Simulation summary

Er3GaS6 (Cmc2_1) | r2SCAN meta-GGA | formation energy per atom: -2.01 eV/atom
lithium indium double tungstate (C2/c) | HSE06 hybrid DFT | ion-clamped dielectric constant: 4.14 | refr. index: 2.03 | double refraction: 0.135 | sub-gap reflectivity R: 0.116 | electronic polarizability volume: 16.9 Å³ per formula unit
BiAuO3 (Pnma), T = 600 K | r²SCAN+rVV10 | κ_L along a in a single 100 nm grain: 1.0 W/(m K) | κ_L along b in a single 100 nm grain: 4.0 W/(m K) | grain-interior phonon thermal conductivity parallel to c at 100 nm grain size: 2.9 W/(m K)
Sr2TaO3N (Cmcm), mobile holes (h⁺) | HSE06+SOC | largest ratio of power factor to scattering time at 300 K: 10 ×10¹⁰ W/(m K² s) | largest ratio of power factor to scattering time at 600 K: 19 ×10¹⁰ W/(m K² s) | largest ratio of power factor to scattering time at 900 K: 28 ×10¹⁰ W/(m K² s)
GaSnF5 (Immm) | r2SCAN meta-GGA (remark: has imaginary modes; without LO-TO splitting) | highest phonon wavenumber at q = 0 (without LO–TO splitting): 548 1/cm
La3Al5O12 (Ia-3d), T = 600 K | r2SCAN meta-GGA | median mean free path of heat-carrying phonons: 75 nm | median heat-carrier speed: 3.8 km s⁻¹ | median τ of heat-carrying phonons: 14 ps
AsSBr (P2_1/c), T = 300 K | r²SCAN+rVV10 | κ_L: 1.0 W/(m K) | κ_lat without phonon-isotope scattering: 1.0 W/(m K) | lattice thermal conductivity at a grain size of 100 nm: 0.86 W/(m K) | lattice thermal diffusivity α_L: 0.68 mm²/s | isochoric heat capacity per unit volume: 1.48 MJ/(m³ K) | heat-capacity-weighted anharmonic phonon linewidth as a percentage of frequency: 2.0
vanadyl molybdate (P4/n), T = 300 K | r²SCAN+U+rVV10 | median group velocity of heat-carrying phonons along the direction of lowest thermal conductivity: 1.8 km s⁻¹ | median τ of heat-carrying phonons along the direction of lowest κ: 5.4 ps